DFT results

chromium ditelluride (Pa-3), antiferromagnetic order between adjacent (001) planes / GGA-PBEsol / volume per atom 22.7 Å^3/atom